First-principles data

Q: What does r2SCAN+rVV10 give for the (010) surface of CdZn2Te2Se (Cc)?
A: The ionization energy (IE) calculated with a semilocal XC functional is 5.44 eV and the electron affinity at the semilocal level is 3.95 eV.

Q: What does DFT-r2SCAN give for a (101)-oriented chalcopyrite ZnGeSb2 surface (remark: about 0.4 eV more on a face of like energy)?
A: The ionization energy (IE) calculated with a semilocal XC functional is 4.25 eV and the electron affinity at the semilocal level is 3.93 eV.

Q: What does r2SCAN+rVV10 give for a (110)-oriented rubidium tetrafluoroaluminate surface (P4/mbm)?
A: The ionization energy (IE) calculated with a semilocal XC functional is 7.77 eV and the electron affinity at the semilocal level is -0.44 eV.

Task: estimate the r2SCAN+rVV10 result for the (11-20) surface of K2Mg(CO3)2 (R-3m).
Answer: ionization energy (IE) calculated with a semilocal XC functional 5.92 eV and electron affinity at the semilocal level 1.05 eV